Calculations on orthorhombic Al4B3P7 in Imm2 with PET-OMat-S (machine-learned potential) yield a volume per atom of 17 Å³/atom.

Calculations on rhombohedral Ge7Si2C in R3m with SOGGA yield a volume per atom of 20 Å³/atom.